First-principles data

With PBE, we obtain for the (001) surface of CoNiAl2 (No. 63) (thickness t = 8.2 Å) a mean distance to the closest neighbouring atom of 2.442 Å, a slab thickness between the outermost nuclei of 6.323 Å and a separation of the closest pair of atoms of 2.394 Å. Calculations on a (110)-oriented slab of HfVO4 (thickness ≈ 7 Å, indexed as {100} in the underlying tetragonal cell, S substituted for the outermost O) with PBE yield a mean distance to the closest neighbouring atom of 2.004 Å, a thickness between the outermost atoms of 7.960 Å and a shortest interatomic distance between a substituted site and the remainder of the film of 2.204 Å. Calculations on the (11-20) surface of WC-type ZrS (thickness t = 3.5 Å) with PBE yield a mean distance to the closest neighbouring atom of 2.601 Å, a slab thickness between the outermost nuclei of 2.489 Å and a separation of the closest pair of atoms of 2.601 Å. With PBEsol, we obtain for the (010) surface of TaNb2N3 (No. 8) (thickness t = 4.4 Å) a mean distance to the closest neighbouring atom of 2.092 Å, a slab thickness between the outermost nuclei of 2.779 Å and a separation of the closest pair of atoms of 2.032 Å. With PBE, we obtain for the (010) surface of GaAlSb2 (No. 8) (thickness t = 4.4 Å) a mean distance to the closest neighbouring atom of 2.645 Å, a slab thickness between the outermost nuclei of 2.843 Å and a separation of the closest pair of atoms of 2.640 Å. With PBEsol, we obtain for the (100) surface of WMoO4 (No. 65) (thickness t = 13.9 Å) a mean distance to the closest neighbouring atom of 1.942 Å, a slab thickness between the outermost nuclei of 13.76 Å and a separation of the closest pair of atoms of 1.817 Å. Calculations on the (111) surface of VIr3 (Pm-3m) (4.4 Å film) with PBEsol yield a mean distance to the closest neighbouring atom of 2.491 Å, a slab thickness between the outermost nuclei of 2.056 Å and a separation of the closest pair of atoms of 2.491 Å. Calculations on the (11-20) surface of MgSiN2 (No. 166) (thickness t = 4.2 Å) with r2SCAN yield a mean distance to the closest neighbouring atom of 1.883 Å, a slab thickness between the outermost nuclei of 3.106 Å and a separation of the closest pair of atoms of 1.749 Å. With PBEsol, we obtain for the (110) surface of NaCl-type HfC (thickness t = 13.0 Å) a mean distance to the closest neighbouring atom of 2.239 Å, a slab thickness between the outermost nuclei of 11.27 Å and a separation of the closest pair of atoms of 2.161 Å. With PBEsol, we obtain for the (0001) surface of Mn3Ir (No. 194) (thickness t = 4.0 Å) (remark: doubtful) a mean distance to the closest neighbouring atom of 2.328 Å, a slab thickness between the outermost nuclei of 1.960 Å and a separation of the closest pair of atoms of 2.296 Å. With PBEsol, we obtain for the (10-10) surface of CrFeSb2 (P-3m1) (10.2 Å film) a mean distance to the closest neighbouring atom of 2.563 Å, a slab thickness between the outermost nuclei of 9.060 Å and a separation of the closest pair of atoms of 2.527 Å. Calculations on an ultrathin sheet of MgCdCl4 (No. 12) (1 ML) with PBE+D3(BJ) yield a mean distance to the closest neighbouring atom of 2.543 Å, a thickness between the outermost atoms of 2.894 Å, a cell parameter a of 3.721 Å and a cell length b of 6.494 Å. Calculations on the (11-20) surface of YCoO3 (No. 167) (thickness t = 10.6 Å) with LDA yield a mean distance to the closest neighbouring atom of 1.920 Å, a slab thickness between the outermost nuclei of 9.846 Å and a separation of the closest pair of atoms of 1.811 Å. Calculations on the (11-20) surface of KO3Br (R3m) (18.1 Å film) with PBE yield a mean distance to the closest neighbouring atom of 1.910 Å, a slab thickness between the outermost nuclei of 16.92 Å and a separation of the closest pair of atoms of 1.679 Å. With rev-vdW-DF2, we obtain for an ultrathin sheet of ScGe2SbSe5 (No. 156) (1 ML) a mean distance to the closest neighbouring atom of 2.759 Å, a thickness between the outermost atoms of 13.13 Å and a cell parameter a of 3.966 Å. Calculations on the (311) surface of fcc Ru (thickness t = 9.2 Å) with PBE yield a mean distance to the closest neighbouring atom of 2.595 Å, a slab thickness between the outermost nuclei of 7.743 Å and a separation of the closest pair of atoms of 2.560 Å.